We ran r2SCAN on InAuMg2 [P4/mmm] and found that its density of states within about 0.2 eV of the Fermi level is 0.308 states/eV per atom, its mean Fermi velocity is 12.56 10⁵ m/s, its Drude plasma energy (mean over directions) is 8.798 eV, its Drude plasma energy (in the basal plane) is 8.584 eV, its Drude plasma energy (along c) is 9.210 eV and its resistivity times mean free path, ρλ (mean over directions) is 8.775 10⁻¹⁶ Ω m².
We ran MS-PBEl on Ti2NbAl2 [Amm2] (on the lattice of Ti2VAl2) and found that its density of states within about 0.2 eV of the Fermi level is 0.800 states/eV per atom.
When HfSnO4 [Cmmm] (at 7.5 GPa) is calculated with WC, the theoretical smallest direct gap is 2.570 eV.
We ran evGW0@PBEsol on Cu2InLaO4 [P-3m1] (lattice fixed to that of LaYCu2O4) and found that its theoretical smallest direct gap is 1.590 eV.
When α-GeSe [Pnma] (+1% [010] uniaxial strain, lateral dimensions fixed) is calculated with LDA, the lowest optical phonon at the zone centre (negative if imaginary) is 30.45 cm⁻¹.
We ran PBEsol on V2Au2MgBaO8 [P-3] (remark: doubtful) and found that its hole mass (harmonic mean over directions) is 1.376 m_e.
We ran r2SCAN on ZnMg3Si2O8 [P-3m1] and found that its lowest optical phonon at the zone centre (negative if imaginary) is 131.1 cm⁻¹, its mean lattice thermal conductivity at 300 K is 4.683 W/(m K), its lattice thermal conductivity across the c axis at 300 K is 3.372 W/(m K), its lattice thermal conductivity along the c axis at 300 K is 7.306 W/(m K) and its mean lattice thermal conductivity at 300 K with a single isotope of each element is 4.778 W/(m K).
We ran MACE-MPA-0 (machine-learned potential) on GaY2Al3N6 [P-6m2] and found that its elastic constant C44 is 102.8 GPa, its Poisson's ratio (Hill average) is 0.309, its longitudinal speed of sound in a polycrystal is 6.715 km/s, its transverse speed of sound in a polycrystal is 3.533 km/s and its elastic Debye temperature is 499.9 K.
We ran rVV10 on Sn3S4Se2 [C2/m] and found that its volume is 25 Å³ per atom.
When NaSbO2 [C2/c] is calculated with PBEsol (remark: doubtful), the mean electronic relative permittivity is 4.663 and the long-wavelength refractive index (mean over directions) is 2.159.
When MnCo3Ni [Cm] is calculated with HISS (remark: doubtful: the cell isn't fully relaxed), the magnetic moment is 2.2 μB per atom.
We ran PBEsol on PtTa [Cmcm] and found that its bulk modulus is 258 GPa.
We ran PET-OMAD-S (machine-learned potential) on Ga4Mo2Ti5Hf [C2/m] (under biaxial strain of +0.8% in the (001) plane) and found that its energy relative to the unstrained cell is 1.408 meV/atom and its mean in-plane stress, positive in tension is 1.756 GPa.
When VS2 [R-3m] (under biaxial strain of +0.8% in the (0001) plane) is calculated with LDA, the volume is 16 Å³ per atom.
When SrAg2GaGe [I4mm] is calculated with SevenNet-0 (machine-learned potential), the lowest optical phonon at the zone centre (negative if imaginary) is 41.90 cm⁻¹.
We ran BEEF-vdW on Ir2Mn [Cmmm] (+3.6% [010] uniaxial strain, lateral dimensions fixed) and found that its theoretical band gap is 0.0 eV.